With r2SCAN-D4/SMD//B3LYP-D4, we obtain for the aqueous oxidation of the Si-C bond of Si(OSiH3)(OH)2-CH3 (a cluster model of a low-k organosilicate) by HO2⁻ (3 further explicit waters, etchant at 1 mol/L, multistep oxidation) (remark: this method missed its lab check; the change with temperature is unreliable) a decadic logarithm of the Eyring–Polanyi rate per bond in s⁻¹ at 80 °C with etchant at 1 mol dm⁻³ of 1.2.
With DD-PBE0 on HSE06 geometries, we obtain for a Zr atom occupying a La lattice site paired with a vacancy on the O sublattice in hexagonal lanthana (charge +2, spin 1/2, on the O site with 4 La at a mean 2.39 Å, about C3v symmetry, nucleus: La with 7 O at 2.35 to 2.93 Å, 3.82 Å from the atom with the most spin, mean of 6 alike) (remark: hardly checked against measurements for such a metal; the orbital term is left out, and may be large; the isotropic part lacks core polarization) an A_iso(¹³⁹La) of 10.9 MHz and a ¹³⁹La dipolar hyperfine term A_dip (A∥ = A_iso + 2A_dip) of 0.28 MHz.
Calculations on a Fe atom occupying a Mo lattice site in molybdenum mononitride in Pnma with r2SCAN meta-GGA yield a partial charge on iron from Bader analysis of 1.12 e, a magnetic moment on the Fe atom of 3.08 μB, a relaxation volume of -1.6 Å³, a shortest Fe-N interatomic distance of 2.11 angstrom and a shortest Fe-Mo interatomic distance of 2.63 angstrom.
With HSE06 on r2SCAN geometries, we obtain for an O atom (bonded to 1 In, 1 Ga and 1 Zn; 3.05 Å from the defect) at an O vacancy holding one H (charge +1; as H on metal; the missing O was bonded to 2 In, 1 Ga and 1 Zn; nearest metals Ga at 1.7 Å, In at 2.2 Å, In at 2.5 Å, Zn at 2.5 Å and Ga at 3.2 Å) in a-InGaZnO (In:Ga:Zn = 2:1:3) (remark: such values missed their lab check; a learned potential made the glass) a C_Q(¹⁷O) of 4.50 MHz.
With BEEF-vdW on rev-vdW-DF2 geometries, we obtain for an ordered monolayer of the thiol C4H10S (R-SH → RS* + ½ H2, R = butyl) on bare CoSi2(111), ending in a Si-Co-Si trilayer (3.28 molecules per nm², 2 per cell) (remark: not checked against measurements) a per-molecule reaction energy ΔEr (from the uncoated surface and gaseous reactant, ΔEr < 0 favorable) of -1.35 eV and a work function of the bare surface of 5.37 eV.
With r2SCAN ΔSCF on r2SCAN+rVV10 geometries, we obtain for a C atom (bonded to 3 H and O; one of 4 alike) of intact adsorbed Zr(OMe)4 on hydroxylated α-Al2O3(0001), with 15.3 bridging OH per nm² (coverage 0.73 per nm²) (remark: its lab check passed, but had no case like this) a C 1s core-level binding energy (CLBE, from the surface's pre-adsorption vacuum level, aligned to one measured peak) of 290.13 eV.
Calculations on an ordered monolayer of the sulfonic acid C10H5F17O3S (R-SO3H → RSO3* + ½ H2, R = 1H,1H,2H,2H-perfluorodecyl) on adsorbate-free Al(111) surface (molecules packed at 2.42 per nm², 1 to a cell) with rev-vdW-DF2 (remark: this kind of calculation missed its lab check; such tilts were far too large) yield a chain tilt angle from the surface normal of 57 deg.
Calculations on a Ge atom occupying a Ga lattice site paired with a N atom occupying an O lattice site in monoclinic gallium(III) oxide (charge +1, spin 1/2, on the Ga site with 4 O at a mean 1.84 Å and the O site with 3 Ga at a mean 1.87 Å, about C1 symmetry, nucleus: Ga with 5 O at 1.94 to 2.09 Å and 1 N at 2.01 Å, 2.01 Å from the atom with the most spin) with DD-PBE0 on HSE06 geometries (remark: the isotropic part lacks core polarization) yield an isotropic hf interaction constant a of ⁶⁹Ga of -80.8 MHz and an anisotropic part (A∥ − a_iso)/2 of the ⁶⁹Ga hyperfine interaction of -1.38 MHz.
Calculations on an Y atom occupying a Ca lattice site paired with a vacancy on the Ca sublattice in alpha-calcium fluoride (lowest-energy configuration for each charge state) with r2SCAN meta-GGA (remark: not checked against measurements) yield an ε(0/1-) − Ev of 0.52 eV, a pressure dependence of the (0/-1) level above EV, d(ET − EV)/dP of 32 meV/GPa and a rate of change with pressure of EC − ET for the (0/-1) level of 35 meV/GPa.
Calculations on monoclinic (P21/c) ZrO2 with Nb on 6.25% of the cation sites and N on 3.12% of the anion sites (stress-free, one quasi-random Zr30Nb2O62N2 cell) with DFT (PBEsol) (remark: not checked against measurements) yield a total energy relative to the ferroelectric orthorhombic phase (Pca21) of -59.1 meV per formula unit.
Calculations on the reaction O-Zr(NEt2)3* + H2O → O-Zr(NEt2)2(OH)* + HNEt2 (co-reactant's ligand exchange; following O-H* + Zr(NEt2)4 → O-Zr(NEt2)3* + HNEt2; the grafted Zr is bonded to two O of the surface) on hydroxylated monoclinic ZrO₂ (-111) with a bridging OH density of 4.5 nm⁻² (simulation box cross-sectional area: 1.33 nm2) with rev-vdW-DF2//r2SCAN+rVV10 (remark: r2SCAN+rVV10 missed its lab check on barriers; the barrier may be largely the molecule's release from another site) yield an E(TS) − E(adsorbed reactants) of 1.24 eV and a relative energy of the TS (separated reactants = 0) of 0.09 eV.
Calculations on the reaction GeCl2(g) + Cl* → GeCl3* (insertion in a surface bond) at a surface Ge atom on chlorine-passivated germanium (111) surface (slab model with a 1.25 nm² lateral cell) with r2SCAN+rVV10 yield a d(Ge-Ge) of the new bond, product of 2.53 angstrom and a length of the newly formed Ge-Cl bond in the product of 2.13 angstrom.
With r2SCAN on HSE06 geometries, we obtain for a Sc atom occupying a Si lattice site paired with interstitial C in 4H-silicon carbide (4H polytype, charge 0, spin 1/2, on the quasi-cubic site of Si, about Cs symmetry, nucleus: Sc with 6 C at 2.09 to 2.61 Å, part of the defect, 2.34 Å from the atom with the most spin) (remark: not checked against measurements) a ⁴⁵Sc quadrupolar coupling constant CQ of -29.7 MHz.
Calculations on oxygen vacancy near the interface of (1-100)-oriented GaN with SiO₂ (0.7 Å into the amorphous SiO2 from interface 1, total charge 0, reaction: the O vacancy + H2 → 2 H on its cations) with r2SCAN+rVV10 (remark: one path at one site in one model; an end point may not be fully relaxed; the path dips below its end; the end differs between HSE06 and r2SCAN; not checked against measurements) yield a ΔE_rxn of 0.99 eV.
Calculations on vacancy-mediated Ti diffusion in tungsten carbide in P-6m2 (substitutional on the W site, paired with V_W) with RPBE on r2SCAN geometries (remark: the same calculation in r2SCAN missed its lab check; may not be converged with the cell's size) yield an extrinsic diffusion activation energy (fixed vacancy concentration) of 3.37 eV.
Calculations on a free-standing 4.91 nm thick (110) film of Mo in Im-3m (22 atomic layers) with RPBE on rescaled r2SCAN geometries (remark: not checked against measurements) yield an excess energy with respect to bulk at 0 K of 0.107 eV per atom and a (E − E_bulk)/A at 0 K (A the nominal surface area) of 2.66 J m⁻².
Calculations on a Cu atom occupying a Sn lattice site in tetragonal rutile stannic oxide (net spin moment: 2 μB for charge -1, 1 μB for charge -2) with HSE06 hybrid DFT (remark: such values missed their lab check) yield a luminescence band width at 0 K for capture of a hole by the defect with charge -2 of 0.50 eV.
With transition-state theory on r2SCAN+rVV10, we obtain for a lone Pd adatom at a square-microfaceted A step on Cu(111) (remark: this method missed its lab check on barriers; the prefactor is assumed, and may be tenfold off) a rate constant k(25 °C) per path for descent of the step by the exchange mechanism of 4.5e+07 s⁻¹, a rate constant k(100 °C) per path for descent of the step by the exchange mechanism of 3.8e+08 s⁻¹, a rate constant k(250 °C) per path for descent of the step by the exchange mechanism of 4.3e+09 s⁻¹ and a rate constant k(400 °C) per path for descent of the step by the exchange mechanism of 1.7e+10 s⁻¹.
Calculations on an O atom (bonded to 2 In and 2 Ga; 2.52 Å from the defect) at interstitial H (charge -1; as H on metal; nearest metals Ga at 1.7 Å, In at 1.9 Å, In at 2.9 Å, In at 3.2 Å and Ga at 3.6 Å) in amorphous In-Ga-O with In:Ga = 2:1 with HSE06 on r2SCAN geometries (remark: such values missed their lab check; a learned potential made the glass; usually not the lowest form at this charge) yield a C_Q(¹⁷O) of -2.21 MHz.
With r2SCAN ΔSCF on r2SCAN+rVV10 geometries, we obtain for a surface N atom (bonded to 2 H and Hf, and to Cl of the adsorbate; 0.5 Å above the adsorbate-free surface's top heavy atom) beside intact adsorbed Cl2 on aminated (001)-oriented monoclinic HfO₂ with surface densities of 3.8 nm⁻² for bridging NH₂ and 3.8 nm⁻² for bridging OH (adsorbate coverage of 0.95 per nm²) (remark: its lab check passed, but had no case like this; the surface is metastable, as it has a lower form; at best metastable, as a reacted form is lower; a bond of the surface opens) a N 1s core-level binding energy (CLBE, from the surface's pre-adsorption vacuum level, aligned to one measured peak) of 402.92 eV.
Calculations on a Zn atom (bonded to 4 O; 3.35 Å from the defect) at interstitial H (charge -1; as a hydroxyl; nearest metals Ga at 2.5 Å, Ga at 2.6 Å, Zn at 2.6 Å, Zn at 2.9 Å and Zn at 3.4 Å) in amorphous Ga-Zn-O with Ga:Zn = 1:1 with r2SCAN meta-GGA (remark: not checked against measurements; a learned potential made the glass; metals trap two of the electrons; includes a lasting rearrangement of the glass; without the cell's charged background, about 0.2 eV higher per unit of positive charge; with the core hole its sign may differ) yield an initial-state Zn 1s core-level binding energy shift relative to the Zn average in the defect-free film of -0.20 eV and an initial-state Zn 1s core-level shift (CLS) from the same atom's binding energy in the pristine structure of 0.02 eV.
Calculations on In on Cd's site at the Te core of the 30° Shockley partial in cadmium telluride in F-43m (1/6⟨112⟩ Burgers vector, ⟨110⟩ line direction, (111) glide plane, lowest-energy core among those tried, defects 18.5 Å apart along the line) with r2SCAN meta-GGA yield a nearest-neighbor distance of In at the dislocation core, charge state +1 of 2.77 angstrom, a Löwdin charge on In at the dislocation core in charge state +1 of 0.18 e, a distance r from the core center, most stable site, charge state +1 of 0.9 angstrom and a Voronoi excess volume, before segregation, of its most favourable core site at charge +1 of -3.2 %.
Calculations on the reaction N-AlMeCl* + H → N-AlCl* + CH4 (ligand's removal by a hydrogen atom; following N-H* + AlMe2Cl → N-AlMeCl* + CH4; the grafted Al is bonded to one N and one NH2 of the surface) on AlN(10-10) surface with one NH₂ bonded to each topmost Al atom and one H to each topmost N atom (simulation box cross-sectional area: 0.93 nm2) with HSE06-D3(BJ)//r2SCAN+rVV10 (remark: not checked against measurements) yield a reactant adsorption energy (negative if bound) of -0.01 eV, a final-state energy with the by-product desorbed, referenced to the isolated reactants of -1.17 eV, a reaction energy from isolated reactants to adsorbed products (before desorption) of -1.36 eV and an energy change on desorption of the product molecule (adsorbed → gas) of 0.18 eV.
With r2SCAN+rVV10 on rescaled r2SCAN geometries, we obtain for a Cl interstitial in trimolybdenum silicide in Pm-3n (another low-energy site, Cl with 1 Si and 3 Mo neighbors, 1.39 Å from the nearest ideal Si lattice position) (remark: not checked against measurements) a ZPE-uncorrected site energy measured from the r2SCAN-preferred chlorine site (coordination of 1 Si and 3 Mo) of 0.07 eV.
Calculations on the gas-phase ligand exchange Rh(MeCp)(chd) + AlCl3 → Rh(chd)Cl + Al(MeCp)Cl2 (chd: 1,3-cyclohexadiene) with ωB97M-V//ωB97X-D3(BJ) (remark: not checked against measurements) yield a ΔH_rxn at 298 K of 138.6 kJ/mol, a ΔGr at 1 bar and 100 °C of 129.9 kJ/mol, a ΔGr at 1 bar and 200 °C of 128.0 kJ/mol, a ΔGr at 1 bar and 300 °C of 126.2 kJ/mol and a ΔGr at 1 bar and 400 °C of 124.5 kJ/mol.
With r2SCAN+rVV10, we obtain for EtSH adsorbed on bare Au(111) (coverage 0.86 per nm², intact) (remark: the real surface's reconstruction is left out) a surface deformation energy of 0.04 eV, an adsorbate deformation energy of 0.03 eV, an E_int between the deformed adsorbate and surface of -0.97 eV and a non-local van der Waals contribution to the adsorption energy of -0.38 eV.
With r2SCAN meta-GGA, we obtain for dissolved Zr in rhenium in P6₃/mmc (remark: this method missed its lab check on differences between solutes) an equilibrium activation enthalpy of vacancy-assisted diffusion, with its most stable site as the zero of energy of 4.29 eV.
With r2SCAN meta-GGA, we obtain for an O atom (bonded to 4 Zn; 3.88 Å from the defect) at an O vacancy holding one H (charge -1; as H on metal; the missing O was bonded to 3 In and 1 Zn; nearest metals In at 1.6 Å, In at 2.0 Å, Zn at 2.3 Å, In at 2.7 Å and In at 3.6 Å) in amorphous In-Zn-O with In:Zn = 1:3 (remark: not checked against measurements; a learned potential made the glass; it may ionize in a larger cell; metals trap two of the electrons, and in HSE06 such forms are almost never as stable as charge +1; without the cell's charged background, about 0.2 eV higher per unit of positive charge; with the core hole its sign may differ) an initial-state O 1s core-level binding energy shift relative to the O average in the defect-free film of -0.23 eV and an initial-state O 1s core-level shift (CLS) from the same atom's binding energy in the pristine structure of -0.05 eV.
With r2SCAN+rVV10, we obtain for wurtzite ZnO doped with Al (8.33% of cation sites), charge-compensated by cation vacancies (4.17% of cation sites) (fully relaxed, one Zn₄₂Al₄O₄₈ SQS, lowest unconstrained polarization switching pathway found for 48 f.u.) (remark: not checked against measurements) a polarization switching barrier of 48.0 meV per formula unit.
Calculations on Sc/V co-substituted rutile TiO₂ (1 Sc and 1 V per 16 f.u., each replacing one Ti) (most stable configuration found, cell and ions fully relaxed, Cm symmetry, ideal rutile axes (a ≤ b)) with DFT-LDA (remark: not checked against measurements) yield a lattice parameter a of 4.561 angstrom, a lattice parameter b of 4.561 angstrom, a c of 2.927 angstrom, a V/Z of 30.44 Å³ and a maximum lattice angle deviation from 90° of 0.2 deg.
Calculations on the 12 O atoms (those within 4 Å of the defect) at interstitial H (charge -1; as H on metal; nearest metals Zn at 1.6 Å, Zn at 1.8 Å, In at 2.6 Å, Ga at 3.1 Å and Ga at 3.4 Å) in a-InGaZnO (In:Ga:Zn = 2:3:1) with r2SCAN meta-GGA (remark: not checked against measurements; a learned potential made the glass; usually not the lowest form at this charge; includes a lasting rearrangement of the glass; without the cell's charged background, about 0.2 eV higher per unit of positive charge) yield a site-averaged initial-state O 1s CLBE shift relative to the same sites without the defect of -0.04 eV.
With r2SCAN ΔSCF on r2SCAN+rVV10 geometries, we obtain for a Si atom (bonded to 4 Cl, and to N of the surface) of intact adsorbed SiCl4 on Si(100)-2×1 surface saturated with H–Si–Si–NH₂ dimers, all oriented the same way within a row (adsorbate coverage of 0.85 per nm²) (remark: its lab check passed, but had no case like this; less sure, as electrons probably drifted into a level that the hole pulls down) a Si 2p3/2 core-level binding energy (CLBE, from the surface's pre-adsorption vacuum level, aligned to one measured peak) of 107.55 eV, a Si 2p3/2 binding energy shift relative to the substrate peak of 4.30 eV and a final-state component of the Si 2p3/2 CLS (referenced to the substrate line) of 1.24 eV.